Calculated properties

| compound | space group | method | remark | energy of mixing from Rb3TeF and K3TeF in the Pm-3m structure [meV/atom] |
|---|---|---|---|---|
| Rb3K3Te2F2 | Fmmm | HSE06 hybrid DFT | doubtful: it includes the strain energy of another functional's geometry | 7.901 |
| Rb2KTeF | P4/mmm | HSE06 hybrid DFT | doubtful: it includes the strain energy of another functional's geometry | 7.842 |